DFT results

r²SCAN predicts that ilmenite-type zinc metatitanate in No. 148 has a formation enthalpy of -2.7 eV/atom. Experimentally, it has a formation enthalpy of -309.1 kcal/mol (298 K).
r2SCAN+U gives tetragonal VMg<sub>4</sub>O<sub>5</sub> in No. 87 a MFP above which phonons contribute half of κ<sub>L</sub> at 300 K from the Boltzmann transport equation with r²SCAN+U of 71.1 nm and a Γ<sub>4ph</sub>/Γ<sub>total</sub> of heat-carrying phonons (r²SCAN+U, T = 300 K) of 6.22 %.
HSE06 gives NaScCl4 in Pbcn a formation enthalpy of -2.2 eV/atom.
r2SCAN+rVV10 gives orthorhombic SnAu<sub>2</sub>BaS<sub>4</sub> in No. 23 a magnetic moment of 0.0 μ_B/atom.
Boltzmann equation in the hybrid HSE06 gives tetragonal Mo<sub>8</sub>ZnO<sub>10</sub> in No. 109 a κ<sub>C</sub>/(κ<sub>P</sub> + κ<sub>C</sub>) at 300 K (phonon BTE, HSE06) of 3.53 % and an average phonon broadening relative to mode frequency at 300 K from the BTE with the HSE06 hybrid functional of 0.72 %.
r²SCAN gives Sc3Ir4Al in Pmmm a calculated energy band gap of 0.0 eV.
r2SCAN+rVV10 predicts that tetragonal In<sub>5</sub>AgLa in No. 123 has a modulus of elasticity in shear of 25 GPa and a modulus of elasticity of 67 GPa.
AMSET without the carriers' screening of phonons (r2SCAN's bands fitted to HSE06's, with spin-orbit coupling) gives epsilon-indium monoselenide in No. 187 a μ<sub>p</sub> at 600 K from AMSET of 37 cm²/(V s), a p-type PF_max (AMSET, 600 K) of 7.3 μW/(cm K²), a Seebeck coefficient calculated with AMSET at 600 K and a hole concentration of 10¹⁹ cm⁻³ of 319 uV/K, a dimensionless figure of merit at 600 K, optimized over hole concentration, for an assumed phonon thermal conductivity of 0.36, an AMSET hole mobility along the second-best axis at 600 K of 10 cm²/(V s) and an inverse hole lifetime due to polar phonons in the impurity-free crystal at 600 K of 115.0 per ps.
HSE06, of the electrons alone, at long wavelengths gives orthorhombic Sc<sub>2</sub>W<sub>3</sub>O<sub>12</sub> (scandium tungstate) in No. 60 an optical anisotropy Δn of 0.020 and an index of refraction of 1.676.
r²SCAN predicts that LiGaGe in P63mc has a formation enthalpy of -0.3 eV/atom.
r²SCAN predicts that tetragonal Mn<sub>5</sub>B<sub>3</sub> in No. 140 has a maximum local magnetic moment of 2.22 Bohr magnetons, a net magnetization of 1.38 T, a magnitude of the spin polarisation of the Fermi-level density of states of 35 % and an energy advantage of parallel spin alignment over the best alternative arrangement of 59 meV per magnetic atom.
r²SCAN gives monoclinic Ga<sub>2</sub>Nd<sub>5</sub> in No. 15 a formation enthalpy of -0.4 eV/atom.
r2SCAN+U predicts that orthorhombic Li<sub>2</sub>CoC<sub>2</sub>O<sub>6</sub> in No. 43 has a formation enthalpy of -1.8 eV/atom.
r²SCAN gives the spinel zinc rhodium oxide (111) surface an ionization energy of 4.2 eV.
rev-vdW-DF2 predicts that hexagonal Ir<sub>2</sub>B in No. 194 has a magnetic moment of 0.0 μ_B/atom.
r2SCAN+rVV10 predicts that trigonal GaKPH in No. 156 has a volume per atom of 20 A^3/atom.
r2SCAN, from the Fermi surface gives orthorhombic PtMo in No. 51 a mean intraband plasma frequency of 5.18 eV.
r²SCAN predicts that HoMn₂Al₂C in P4/mmm has a formation enthalpy of -0.3 eV/atom.
r²SCAN gives monoclinic V<sub>5</sub>C<sub>2</sub> in No. 15 an electron–phonon coupling constant times mean square phonon energy in r2SCAN of 339 meV² and a r2SCAN logarithmically averaged phonon energy ħω_log of 27.0 meV.
r²SCAN predicts that tetragonal SnZrSc in No. 129 has a formation enthalpy of -0.6 eV/atom.
r²SCAN predicts that orthorhombic Ag<sub>3</sub>Pt in No. 47 has a volume per atom of 17 A^3/atom.
r²SCAN gives monoclinic Cr<sub>3</sub>La<sub>2</sub>Sr<sub>2</sub>SbO<sub>12</sub> in No. 12 a density of 6.39 g cm⁻³, an energy relative to competing phases of 5 meV per atom and a cohesive energy (E<sub>coh</sub>) of 5.80 eV/atom.
rev-vdW-DF2 gives hexagonal Ta<sub>3</sub>FeS<sub>6</sub> in No. 182 a density of 8.06 g cm⁻³ and a DOS at E<sub>F</sub> of 0.17 per eV per atom.
r2SCAN+U, with HSE06's ε∞ predicts that rhombohedral MoCr<sub>3</sub>O<sub>6</sub> in No. 146 has a highest Γ-point phonon frequency including LO–TO splitting of 713 cm⁻¹.